Computed values

[r2SCAN+D3(BJ)] Ga in Cmcm, No. 63, (010) surface, 12.0-Å-thick slab: electron work function = 4.47 eV [observed: Ga (Cmce): work function 4.16 eV (mean of literature values, surface cleanliness less certain)]
[HISS] Ta3VN4 in P-6m2, No. 187, neutral vacant vanadium site (Va_V), 32 atoms per supercell (remark: doubtful: the moment doesn't fit the electron count, so bands are partly filled on this k-mesh): theoretical energy gap between occupied and unoccupied states = 0.000 eV, net magnetic moment of the simulation cell (spin only) = 1.889 Bohr magnetons, largest local magnetic moment (spin contribution) = 0.808 Bohr magnetons
[r2SCAN+rVV10] LaCrS3 in Pnma, (010) surface, 5.7 Å film: CBM depth below vacuum = 4.84 eV
[DFT-r2SCAN] Au6Ag2Ge in Cmmm, No. 65, (110) surface, 13.8-Å-thick slab: density of states within about 0.2 eV of the Fermi energy = 0.345 states/eV per atom
[DFT-HSE06] HfZrTi2N4 in R-3m, No. 166, W-on-Hf substitution (W_Hf), substituted fraction x = 1/4 (remark: doubtful: it includes the strain energy of another functional's geometry): ΔE_sub = 3.56 eV
[MS1] hP12-WB2 in P63/mmc, Se substituting for B (site 3 of 3), 1 in 32: density of states within about 0.4 eV of the Fermi energy = 0.265 states/eV per atom
[DFT-r2SCAN] RuCoCuAl in F-43m, No. 216, Ag-on-Ru substitution (Ag_Ru), substituted fraction x = 1/8 (remark: doubtful: it includes the strain energy of another functional's geometry): ΔE_sub = 0.42 eV
[SOGGA] CaRh2Ge2 in P4/nmm, No. 129, (100) surface, 6.3-Å-thick slab (remark: doubtful: it includes the strain energy of another functional's geometry): surface formation energy = 1.38 J m⁻²
[DFT (LDA)] Mg5CdS6, (010) thin film, t_film ≈ 11 Å, surface ∥ parent {110}_cubic, outermost S → Te: theoretical electronic band gap = 0.00 eV
[DFT-PBEsol] WCrB in Immm, No. 71, (100) surface, 7.6-Å-thick slab: density of states within about 0.2 eV of the Fermi energy = 0.763 states/eV per atom
[DFT-PBEsol] Sc6Ga2N in Fm-3m: atomic volume = 18.2 Å^3/atom
[DFT-PBEsol] KMgSbBr6 in P312, No. 149: elastic stiffness c44 = 5.66 GPa, maximum phonon frequency at Γ (simulation cell) = 247.6 1/cm, ν_H = 0.319, polycrystalline longitudinal sound velocity = 2.384 km/s, v_t (polycrystal) = 1.229 km/s, Θ_D (elastic) = 126.2 K
[DFT-HSE06] V2Ru3Zn in P4/mmm, No. 123, Au-on-Ru substitution (Au_Ru) (next to 6 Ru and 8 V), substituted fraction x = 1/12: density of states within about 0.4 eV of the Fermi energy = 0.282 states/eV per atom
[DFT-r2SCAN] rock salt ZrC in Fm-3m, No. 225, Mn-on-Zr substitution (Mn_Zr), substituted fraction x = 1/16: ΔE_sub = 3.74 eV
[WC] Bi2LaAlO6 in R3, No. 146 (remark: doubtful: it includes the strain energy of another functional's geometry): formation energy per atom = -2.12 eV atom⁻¹
[DFT-PBEsol] RhAg8 in I4/mmm, No. 139: Θ_D (elastic) = 245.7 K
[DFT-r2SCAN] BiTaO4 in P-1, No. 2, Ce-on-Ta substitution (Ce_Ta) (site 1 of 2), substituted fraction x = 1/4: net magnetic moment of the simulation cell (spin only) = 1 Bohr magnetons, largest local magnetic moment (spin contribution) = 0.204 Bohr magnetons
[r2SCAN+rVV10+SOC] Pd5AuCu2 in I4/mmm, No. 139, neutral C interstitial (C_i), 32-atom supercell, elemental reference states: defect formation enthalpy ΔH_f = 1.34 eV
[r2SCAN+D4] LiCN4H2O in P-1, No. 2, ultrathin sheet, 2-layer-thick film: ionization potential (IP) = 5.98 eV
[rVV10] MoReS3Se in Cm, No. 8, ultrathin sheet, 3-layer-thick film: cleavage energy = 0.52 J m⁻²
[DFT-HSE06] L10 TaIr, (110) surface, 4.0-Å-thick slab: theoretical electronic band gap = 0.00 eV
[HISS+SOC] Sr2SnI6 in C2/m, sheet, 1 layer: effective mass of electrons = 0.49 m₀
[DFT-PBEsol] Mg2Au3Cu in Cmmm, No. 65 (remark: without LO-TO splitting): highest Γ-point phonon frequency = 293 1/cm
[DFT-PBEsol] Ti3Te4 in C2/m, (110) surface, 7.1 Å film: density of states within about 0.2 eV of the Fermi energy = 0.960 states/eV per atom